DFT results

## Cu2CoSnSe4 (I-42m)
r²SCAN+rVV10 results
maximum magnetic moment on an individual atom: 2.26 Bohr magnetons
saturation magnetization: 0.00 T
energetic preference for ferromagnetism over the lowest-lying alternative ordering: -28 meV per magnetic atom